DFT results

With DFT-HSE06, we obtain for Hf2NiCu3Al2 [P3m1] a near-Fermi-level density of states (DOS, window half-width ≈ 0.2 eV) of 0.274 states/eV per atom.